DFT results

Q: What does r2SCAN-D4//ωB97X-D3(BJ) give for the gas-phase dissociative electron attachment e⁻ + SiMe3(iPr) → SiMe2(iPr)⁻ + CH3 (remark: not checked against measurements)?
A: The thermochemical threshold energy at 0 K is 2.79 eV.